DFT results

We ran r²SCAN on AgIn5 [Cmmm] and found that its plasma frequency is 9.09 eV, its rms Fermi velocity is 13.7 ×10⁵ m/s, its resistivity times mean free path is 8.43 ×10⁻¹⁶ Ω m², its lowest plasma frequency is 8.90 eV, its highest plasma frequency is 9.33 eV and its resistivity times mean free path along best axis is 8.13 ×10⁻¹⁶ Ω m².
We ran r²SCAN on MgPdPtIn [F-43m] and found that its plasma frequency is 7.63 eV, its rms Fermi velocity is 10.3 ×10⁵ m/s and its resistivity times mean free path is 8.84 ×10⁻¹⁶ Ω m².
We ran r²SCAN+rVV10 on Ni3RhSe8 [P-3m1] and found that its nearest neighbours (Ni–Se) is 2.37 Å and its nearest neighbours (Rh–Se) is 2.46 Å.
We ran r²SCAN+U on Y4MgMn3O12 [P-1] and found that its mean electron effective mass is 1.20 electron masses.
We ran r²SCAN+rVV10 on Ba2LaIn2Bi4 [C2/m] and found that its unscreened plasma energy of free electrons is 2.23 eV, its least unscreened plasma energy over polarisations is 1.34 eV, its lowest plasmon is 10.73 eV, its sunlight absorbed by an opaque piece is 57 %, its daylight through a 10 nm film is 26 % and its width of hyperbolic range is 0.00 eV.
We ran r²SCAN on HfP (hafnium monophosphide) [R3m] and found that its states at the Fermi level per eV per atom of its element (Hf 5d) is 0.28 and its states at the Fermi level per eV per atom of its element (P 3p) is 0.020.
When LaNiPdSb2 [P4/nmm] is calculated with r²SCAN, the states at Fermi level with spin-orbit coupling is 0.34 per eV per atom.
We ran r²SCAN+rVV10 shifted to the HSE06 gap on Rb2HfCl4F2 [C2/m] and found that its onset of direct absorption at 1 per μm is 5.89 eV, its computed onset above band gap is 0.21 eV, its onset of direct absorption at 10 per μm is 5.98 eV, its direct absorption at 589 nm is 0.00 per μm and its efficiency of an ideal solar cell 0.5 μm thick by direct absorption is 0.0 %.
We ran r²SCAN on WZ aluminium arsenide and found that its mean Bader basin volume (Al) is 7.4 Å³ and its mean Bader basin volume (As) is 38.4 Å³.
When RbAgMgSe2 [Cmme] is calculated with r²SCAN+rVV10 shifted to the HSE06 gap, the refractive index at long wavelengths is 2.19, the electronic permittivity is 4.81, the refractive index at 589 nm is 2.31, the birefringence at long wavelengths is 0.030, the birefringence at 589 nm is 0.034 and the Abbe number is 13.
When NbCuGeSi [P4/nmm] is calculated with r²SCAN, the resistivity times mean free path along worst axis is 46.0 ×10⁻¹⁶ Ω m².
When C6H5NO7PbS [P-1] is calculated with r²SCAN+rVV10, the distance to the next valence band is 0.35 eV.